Simulation summary

Calculations on Cs$_{4}$SrSn$_{3}$Se$_{9}$ [R3, rhombohedral] with GLLB-SC yield a calculated excess of the least direct gap over the band gap in GLLB-SC of 0.00 eV.

With GLLB-SC, we obtain for Mg$_{2}$FeH$_{6}$ [Fm-3m, cubic] a calculated excess of the least direct gap over the band gap in GLLB-SC of 0.00 eV.

Calculations on ternary skutterudite Ge3Ir2S3 [R-3] with GLLB-SC yield a calculated excess of the least direct gap over the band gap in GLLB-SC of 0.04 eV.

With GLLB-SC, we obtain for YSb3Te6 [P21/m] a calculated excess of the least direct gap over the band gap in GLLB-SC of 0.10 eV.

Calculations on Ag$_{2}$I$_{3}$Cl [P-1, triclinic] with GLLB-SC yield a calculated excess of the least direct gap over the band gap in GLLB-SC of 0.17 eV.

Calculations on Bi$_{3}$In$_{2}$Se$_{7}$I [Pnma, orthorhombic] with GLLB-SC yield a calculated excess of the least direct gap over the band gap in GLLB-SC of 0.00 eV.